A-type Tm₂SiO₅, Cu interstitial defect by the study of a defect (r2SCAN, against HSE06's band edges) → energy of formation of the defect with the Fermi energy at the gap centre, in the growth limit that favours it 3.05 eV, formation energy of interstitial Cu at mid-gap, referenced to elemental Cu 3.05 eV
orthorhombic BeSiAs₂ (space group Pca2₁), H interstitial defect by the study of a defect (r2SCAN+rVV10, against HSE06's band edges) → energy of formation of the defect with the Fermi energy at the gap centre, in the growth limit that favours it 1.85 eV
Cu2GaAlO4 (space group Pbcn), N on O's site by the study of a defect (r2SCAN, against HSE06's band edges, with one trapped carrier's self-interaction removed) → energy of formation of the defect with the Fermi energy at the gap centre, in the growth limit that favours it 3.00 eV
tetragonal CuNdLi₂OSeS (space group P4/nmm), substitutional N impurity at the O site by the study of a defect (r2SCAN+rVV10, against HSE06's band edges) → energy of formation of the defect with the Fermi energy at the gap centre, in the growth limit that favours it 2.13 eV
hexagonal Al₆GaCu₇O₁₄ (space group P6₃/m), substitutional N impurity at the O site by the study of a defect (r2SCAN, against HSE06's band edges, with one trapped carrier's self-interaction removed) → energy of formation of the defect with the Fermi energy at the gap centre, in the growth limit that favours it 3.09 eV
tetragonal Al₄In₆Cd₅S₂₀ (space group I4̄), substitutional Zn impurity at the In site by the study of a defect (r2SCAN+rVV10, against HSE06's band edges, with one trapped carrier's self-interaction removed) → energy of formation of the defect with the Fermi energy at the gap centre, in the growth limit that favours it 0.57 eV
tetragonal In₂Tl₂K₂RbI₇ (space group I4/mmm), H interstitial defect by the study of a defect (r2SCAN, against HSE06's band edges, with one trapped carrier's self-interaction removed) → energy of formation of the defect with the Fermi energy at the gap centre, in the growth limit that favours it 1.52 eV
orthorhombic VCuCs₂Se₄ (space group Fddd), substitutional Ba impurity at the Cs site by the study of a defect (r2SCAN+rVV10, against HSE06's band edges) → energy of formation of the defect with the Fermi energy at the gap centre, in the growth limit that favours it 0.55 eV
orthorhombic AgI (space group Pnma), H interstitial defect by the study of a defect (r2SCAN, against HSE06's band edges) → energy of formation of the defect with the Fermi energy at the gap centre, in the growth limit that favours it 2.10 eV
Li2BeGaAlS5 (space group C2), P on S's site by the study of a defect (r2SCAN+rVV10, against HSE06's band edges) → energy of formation of the defect with the Fermi energy at the gap centre, in the growth limit that favours it 1.41 eV
hexagonal ZnKP (space group P6₃/mmc), substitutional Cu impurity at the Zn site by the study of a defect (r2SCAN, against HSE06's band edges) → energy of formation of the defect with the Fermi energy at the gap centre, in the growth limit that favours it 0.22 eV
orthorhombic BeSiP₂ (space group Pna2₁), H interstitial defect by the study of a defect (r2SCAN+rVV10, against HSE06's band edges) → energy of formation of the defect with the Fermi energy at the gap centre, in the growth limit that favours it 2.02 eV
rhombohedral In₄CdP₄S (space group R3m), substitutional Zn impurity at the In site by the study of a defect (r2SCAN+rVV10, against HSE06's band edges) → energy of formation of the defect with the Fermi energy at the gap centre, in the growth limit that favours it 0.11 eV
monoclinic Al₂ZnCuGeSi₂BN₈ (space group Pc), substitutional Fe impurity at the Al site by the study of a defect (r2SCAN, against HSE06's band edges) → energy of formation of the defect with the Fermi energy at the gap centre, in the growth limit that favours it 0.36 eV
orthorhombic MoW₂Cl₆ (space group Cmce), H interstitial defect by the study of a defect (r2SCAN+rVV10, against HSE06's band edges) → energy of formation of the defect with the Fermi energy at the gap centre, in the growth limit that favours it 2.18 eV
rhombohedral AuYS₂ (space group R3̄m), substitutional P impurity at the S site by the study of a defect (r2SCAN+rVV10, against HSE06's band edges) → energy of formation of the defect with the Fermi energy at the gap centre, in the growth limit that favours it 2.97 eV